Calculated properties

AgZnInSe$_{3}$ in I$\bar{4}$2d, #122 was studied in HSE06, where its net magnetic moment equals 0.00 μB/atom. Within DD-RSH-CAM with spin-orbit coupling, normal spinel magnesium indium sulfide is found to have a calculated excess of the least direct gap over the band gap by DD-RSH-CAM of 0.00 eV. Ag$_{2}$InGaTe$_{2}$Se$_{2}$ in C2, #5 (temperature: 300) was studied in HSE06, where its lattice thermal conductivity along c at 300 K by the Boltzmann equation in HSE06 equals 0.91 W/(m K). CsTlSiS$_{3}$ in C2/m, #12 was studied in r2SCAN+rVV10, where its electrons' distance to the next band at their edge equals 1.13 eV, its holes' least distance to the next band, among the states near their edge equals 0.14 eV, its hole mass in the lightest direction equals 0.76 mₑ, its hole mass in the heaviest direction equals 5.06 mₑ, its distance from the holes' edge to the other spin's equals 0.00 eV and its holes' distance to the next band at their edge equals 0.31 eV. TiNb$_{2}$C$_{2}$ in R$\bar{3}$m, #166 was studied in r2SCAN, quasi-harmonic to first order, where its mean linear thermal expansion at 300 K by r2SCAN equals 5.07 10⁻⁶/K, its mean linear thermal expansion from 300 to 1000 K by r2SCAN equals 6.2 10⁻⁶/K, its mean Grüneisen parameter at 300 K by r2SCAN equals 1.41 and its thermal pressure coefficient at 300 K by r2SCAN equals 3.51 MPa/K. Ba2SnSe2S2 in Ama2 was studied in TASK, where its calculated excess of the least direct gap over the band gap in TASK equals 0.20 eV. Within r2SCAN, Mg$_{4}$CuIn in I422, #97 is found to have a spin polarisation of the current, negative for the minority spin of 0.00 %, a lowest plasma frequency of any direction of 6.12 eV, a highest plasma frequency of any direction of 6.56 eV, a resistivity times mean free path of 11.3 10⁻¹⁶ Ω m², a resistivity times mean free path, along the best axis of 10.7 10⁻¹⁶ Ω m² and a resistivity times mean free path, along the worst axis of 12.8 10⁻¹⁶ Ω m². A (1 3 1) slab of Sr$_{2}$Zn$_{3}$O$_{5}$ in Amm2, #38 was studied in r2SCAN (remark: may be polar), where its surface energy equals 0.82 J/m2. Sr$_{9}$Bi$_{3}$N$_{2}$ in P4/mmm, #123 was studied in r2SCAN+rVV10, where its volume equals 31.1 Å³/atom. Within r2SCAN, a (0 1 1) slab of Ag$_{2}$SnTeS$_{2}$ in Imm2, #44 (remark: may be polar) is found to have a surface energy of 0.43 J/m2. Within r2SCAN+rVV10, Dy$_{2}$GeBr$_{2}$ in P$\bar{3}$m1, #164 is found to have a density of 6.48 g/cm³ and an energy above competing phases of -73 meV/atom. Within r2SCAN+rVV10, InGeSe$_{3}$ in P$\bar{3}$1m, #162 is found to have a free path beyond which half of the heat is carried at 300 K by the Boltzmann equation in r2SCAN of 52.9 nm and a share of the heat-carrying phonons' scattering that is by four-phonon collisions at 300 K by the Boltzmann equation in r2SCAN of 6.3 %. Within r2SCAN+U, NiAsO$_{3}$ in P2$_{1}$/c, #14 is found to have a density of 5.01 g/cm³ and an energy above competing phases of 104 meV/atom. Y2IrGe in P21/m was studied in r2SCAN, where its net magnetic moment equals 0.00 μB/atom. A (2 1 1) slab of Ba$_{8}$HfTi$_{7}$O$_{24}$ in I4mm, #107 was studied in r2SCAN+rVV10 (remark: may be polar), where its surface energy equals 1.60 J/m2. Within r2SCAN, BaAg3Cd2 in P6/mmm is found to have a formation energy of -0.22 eV/atom.